First-principles data

* RbW (space group Pm-3m): DFT (r2SCAN) (remark: doubtful: it includes the strain energy of another functional's geometry) mixing enthalpy (reference states: Rb and W, both in space group Im-3m) 3821 meV/atom
* cubic RbW3 (space group #225): PET-OMAD-S (machine-learned potential) (remark: doubtful: the cell and its end members may not have kept one structure) mixing enthalpy (reference states: Rb and W, both in space group Im-3m) 1993 meV/atom